Computed values

tetragonal In₂Se₂S in I4₁md, nitrogen at the selenium position, growth conditions giving the lowest defect formation energy
functional: r2SCAN+rVV10 with HSE06 band edges
formation energy with Fermi level at valence band top (charge +1): 2.42 eV
formation energy with Fermi level at valence band top (charge 0): 2.96 eV
formation energy with Fermi level at valence band top (charge -1): 4.13 eV

cubic Na₈GeAs₄ in Fd3̄m, neodymium at the sodium position, 16c site at fractional coordinates (0, 0, 0), growth optimized for forming this defect
functional: r2SCAN with HSE06 band edges
remark: further charges may be stable
formation energy with Fermi level at valence band top (charge +2): -0.35 eV

tetragonal InAlN₂ in I4̄2d, magnesium at the aluminum position, μi fixed by the host's decomposition phases
functional: r2SCAN with HSE06 band edges
formation energy with Fermi level at valence band top (charge +2): 1.92 eV
formation energy with Fermi level at valence band top (charge 0): 1.99 eV
formation energy with Fermi level at valence band top (charge -1): 2.66 eV

zincblende SiC, ruthenium interstitial defect, growth conditions giving the lowest defect formation energy
functional: r2SCAN with HSE06 band edges
remark: further charges may be stable
formation energy with Fermi level at valence band top (charge +2): 4.96 eV
formation energy with Fermi level at valence band top (charge +1): 6.95 eV